Computed values

## WS2/WSe2 vdW heterojunction
r2SCAN+rVV10 with HSE06 band edges results
electron barrier from the bottom layer into the top layer: -0.280 eV

## LaOI/PtSSe vdW heterojunction
r2SCAN+rVV10 with HSE06 band edges results
electron barrier from the bottom layer into the top layer: 1.37 eV

## BiOCl/Mo0.5W0.5S2 vdW heterojunction
r2SCAN+rVV10 with HSE06 band edges results
electron barrier from the bottom layer into the top layer: -0.663 eV

## Mo0.25W0.75Se2/HfS2 vdW heterojunction
r2SCAN+rVV10 with HSE06 band edges results
electron barrier from the bottom layer into the top layer: 1.23 eV

## HfNCl/GaSe vdW heterojunction
r2SCAN+rVV10 with HSE06 band edges results
electron barrier from the bottom layer into the top layer: -0.752 eV

## BiOCl/PbFI vdW heterojunction
r2SCAN+rVV10 with HSE06 band edges results
electron barrier from the bottom layer into the top layer: -0.513 eV

## CH/In2Se3-down vdW heterojunction
r2SCAN+rVV10 with HSE06 band edges results
electron barrier from the bottom layer into the top layer: 2.93 eV

## CaI2/GeH vdW heterojunction
r2SCAN+rVV10 with HSE06 band edges results
electron barrier from the bottom layer into the top layer: 0.743 eV